First-principles data

gaseous GeClI3⁻, doublet, anion of: chlorotriiodogermane by ωB97X-D3(BJ) => largest I–Ge–I bond angle 117 degrees
free-standing (110) slab of monoclinic (P21/c) HfO₂ with 8 cation layers, uncovered surfaces, 1×2 periodic cell by r2SCAN+rVV10 (remark: not checked against measurements; the k-mesh can miss a band edge) => E_vac − E_VBM averaged over both surfaces 6.09 eV, Eea averaged over the two sides 1.78 eV, theoretical band gap Eg (counting any surface states) 4.31 eV
cubic Mo (Im3̄m), [01̄1]-oriented step edge, as found on vicinal surfaces inclined toward (100), on the (211) face, unreconstructed monatomic step, vicinal (12 5 5) surface, terrace width 15.3 Å, averaged over Mo atoms with coordination number 12 (cutoff 3.25 Å) by DFT-PBEsol => displacement Δz from the ideal bulk site along the outward normal of the vicinal surface 0.02 Å, mean bond-length relaxation (d − d_bulk)/d_bulk -0.9 %, centre of the occupied d band (εd − EF) -2.59 eV
gaseous SiS2, name: silicon disulfide by r2SCAN-D4//ωB97X-D3(BJ) (remark: this method's mean absolute error is over its lab check's limit) => vertical IE 10.14 eV
amorphous InGaZnO₄, O atom (neighbours Zn at 1.87 Å (which has 4 O), Zn at 1.87 Å (3 O), In at 2.05 Å (5 O); 2.54 Å from the defect) at an O vacancy (charge +2; the missing O was bonded to 1 In, 1 Ga and 1 Zn; nearest metals In at 2.1 Å, Zn at 2.2 Å, Ga at 2.4 Å, Zn at 2.9 Å and Zn at 3.0 Å) by r2SCAN ΔSCF (remark: not checked against measurements; a learned potential made the glass; without the cell's charged background, about 0.2 eV higher per unit of positive charge) => O 1s binding energy relative to the average for oxygen in the defect-free film -0.30 eV
SiHMe3 adsorbed on β-Si3N4(0001) with 6.0 OH and 6.0 NH per nm², non-dissociative adsorption, θ = 0.67 nm⁻² by HSE06-D3//r2SCAN+rVV10 (remark: not checked against measurements; the surface is metastable, as it has a lower form) => adsorption energy (negative if bound) -0.64 eV
Si(100)-2×1:H, with a single H on every dimer atom, reaction Ru(PhEt)(Et-chd) → Ru(PhEt)* + Et-chd (Ru(PhEt)(Et-chd) = (1-ethyl-1,4-cyclohexadiene)(ethylbenzene)ruthenium), A = 1.18 nm² per cell by rev-vdW-DF2//r2SCAN+rVV10 (remark: not checked against measurements; other bonds change too) => ΔE_rxn (separated reactants → separated products) -0.58 eV
AlN(101̄0) slab whose top Al atoms each carry one NH₂ and whose top N atoms each carry one H, reaction N-AlMeCl* + NH2 → N-AlCl(CH2)* + NH3 (hydrogen abstraction by a radical; following N-H* + AlMe2Cl → N-AlMeCl* + CH4; the grafted Al is bonded to one N and one NH2 of the surface), in-plane supercell area of 0.93 nm² by r2SCAN+rVV10 (remark: not checked against measurements) => ΔE_rxn (separated reactants → separated products) -0.47 eV, ΔE_rxn from separated reactants to products still adsorbed on the surface -0.74 eV, energy of desorption of the volatile reaction product 0.28 eV
bare (1̄11) surface of monoclinic HfO₂, reaction Hf(hfac)* + Hhfac(g) → Hf(hfac)2* + H* (on O) at a top Hf atom (originally bonded to 6 O), surface area of 1.31 nm² per cell by ωB97M-V//r2SCAN+rVV10 (remark: not checked against measurements; a state may be metastable) => ΔE_rxn for the ligand-uptake step -2.49 eV
gas-phase dissociative ionization e⁻ + MoCl3(PMe3) → MoCl3⁺ + PMe3 + 2 e⁻ by r2SCAN-D4//ωB97X-D3(BJ) (remark: not checked against measurements; a ground state's spin is unsure) => thermodynamic threshold energy at 0 K 10.29 eV
bare Ru(0001), reaction Hf(MeCp)2Me(OMe) → C14H19HfO* + H* (by C-H scission; Hf(MeCp)2Me(OMe) = methoxo(methyl)bis(methylcyclopentadienyl)hafnium) at a full inhibitor layer of ethanol (bound by EtOH → C2H5O* + ½ H2; 5.7 per nm²), less one molecule per cell,, 1.57 nm² cell by r2SCAN+rVV10 (remark: not checked against measurements; the inhibitors move aside, over an unknown barrier) => reaction energy from the separated reactants to the adsorbed products -0.38 eV
FSG dielectric (SiOF) with [F] = 7 at.% (Si₃₆F₈O₆₈), one HCl molecule, most favorable site in one cell, center to nearest glass atom 3.05 Å before insertion, shortest contact after insertion 2.02 Å for H–O by rev-vdW-DF2 on r2SCAN+rVV10 geometries (remark: not checked against measurements; the glass is a bond-switching model) => solution energy (relative to the free gas, negative if bound) -0.36 eV
gas-phase ion-pair formation e⁻ + AlH(nPr) → AlH⁻ + nPr⁺ (rearranged) + e⁻ by PBE0-D3(BJ)//ωB97X-D3(BJ) (remark: not checked against measurements) => thermodynamic threshold energy at 0 K 8.71 eV
clean InAs(110), reaction Al(CH3)3(g) → Al(CH3)2* + CH3* (dissociative adsorption; Al(CH3)2 goes to the As atom and CH3 to the In atom) at two bonded surface atoms (bare In and bare As), 1.57 nm² cell by transition-state theory on rev-vdW-DF2//r2SCAN+rVV10 (remark: r2SCAN+rVV10 missed its lab check on barriers) => common logarithm of the barrier-crossing frequency per free site, in s⁻¹, from the gas at 1 Torr and 400 °C 2.7, common logarithm of the barrier-crossing frequency per free site, in s⁻¹, from the gas at 1 Torr and 550 °C 2.3, common logarithm of the barrier-crossing frequency per free site, in s⁻¹, from the gas at 1 Torr and 700 °C 2.0, log10 of the rate coefficient in s⁻¹ for crossing the barrier out of the adsorbed state at 400 °C 8.8, log10 of the rate coefficient in s⁻¹ for crossing the barrier out of the adsorbed state at 550 °C 9.6, log10 of the rate coefficient in s⁻¹ for crossing the barrier out of the adsorbed state at 700 °C 10.1
amorphous multicomponent oxide with In, Ga and Zn cations in a mole ratio of 4:2:3, Ga atom (bonded to 5 O; 3.56 Å from the defect) at interstitial H (charge -1; as H on metal; nearest metals Zn at 1.6 Å, Zn at 2.0 Å, Ga at 2.5 Å, In at 3.2 Å and In at 3.2 Å) by HSE06 on r2SCAN geometries (remark: such values missed their lab check; a learned potential made the glass; usually not the lowest form at this charge; the sign means little, as η is near 1) => C_Q(⁷¹Ga) -6.2 MHz
CH₂CHCHCHO* dissociation to CH₂CHCHCO* + H* at the (111) surface of rhodium by rev-vdW-DF2 (remark: this method missed its lab check) => activation barrier relative to the adsorbed reactant 0.29 eV
ML SnS (SnS structure), at -2% biaxial strain, uniform polarization reversal at fixed lattice, s is the path length over all atoms by r2SCAN+rVV10 (remark: not checked against measurements) => armchair component of the metal polar displacement at path length s = 0.12 Å 0.30 Å, armchair component of the metal polar displacement at path length s = 0.26 Å 0.19 Å, armchair component of the metal polar displacement at path length s = 0.38 Å 0.10 Å, armchair component of the metal polar displacement at path length s = 0.47 Å 0.05 Å, armchair component of the metal polar displacement at path length s = 0.6 Å 0.00 Å
dissociative electron attachment to gas-phase ZrF(OH)₃ yielding F⁻ and Zr(OH)₃ by r2SCAN-D4//ωB97X-D3(BJ) (remark: not checked against measurements) => thermodynamic threshold energy at 0 K 3.37 eV
corundum (Al₂O₃), Ru in an interstitial position, total magnetization (μB): 1 for q = -1, 0 for q = -2 by HISS (remark: one charge is never the lowest (negative U); this method missed its lab check) => charge-state transition level (-1/-2) referenced to the VBM 7.28 eV, charge-state transition level (-1/-2) under the CBM 2.17 eV
amorphous In-Ga oxide (In:Ga = 1:1), In atom (neighbours O at 2.10, 2.12, 2.18, 2.19, 2.24 and 2.28 Å; nearest metal Ga at 3.21 Å), defect-free, quenched sample 1 by HSE06 ΔSCF on r2SCAN geometries (remark: not checked against measurements; a learned potential made the glass) => In 3d binding energy relative to the average for indium in the defect-free film -0.27 eV
surface-bound CH₃O on the Al-terminated (001) plane of theta-phase CuAl₂, in-plane cell area 1.46 nm² by rev-vdW-DF2 => eΦ at an adsorbate coverage of 0.7 per nm² 3.70 eV, adsorbate Bader charge, averaged over the adlayer, at 0.7 adsorbates/nm² -0.97 e, eΦ at an adsorbate coverage of 2.7 per nm² 2.79 eV, adsorbate Bader charge, averaged over the adlayer, at 2.7 adsorbates/nm² -0.99 e
aqueous conversion of [Zn(CH2N5)(H2O)5]⁺ (octahedral, singlet, ligand bound by 1 ring N) to [Zn(CH2N5)(H2O)4]⁺ (trigonal bipyramidal, singlet, ligand bound by 1 ring N), balanced by liquid water; ligand, in any protonation state: 5-aminotetrazolate by r2SCAN-D4/SMD//B3LYP-D4 with no outer waters (remark: not checked against measurements) => standard Gibbs energy change (ΔG°, 25 °C) 9.2 kJ mol⁻¹
GaEt3 adsorbed on Si0.5Ge0.5(100)-(2×1), with one Cl on each dimer atom, coverage 0.82 per nm², intact by RPBE-D3//r2SCAN+rVV10 (remark: not checked against measurements; one random arrangement of the alloy; at best metastable, as a reacted form is lower in r2SCAN+rVV10) => adsorption energy (negative if bound) -0.46 eV
a-GaZnO (Ga:Zn = 5:1), O atom (bonded to 3 Ga; 3.15 Å from the defect) at an O vacancy (charge 0; the missing O was bonded to 3 Ga; nearest metals Ga at 1.4 Å, Ga at 1.5 Å, Ga at 2.1 Å, Ga at 3.2 Å and Ga at 3.3 Å) by LAK on r2SCAN geometries (remark: such values missed their lab check; a learned potential made the glass) => ¹⁷O QCC (C_Q) 4.45 MHz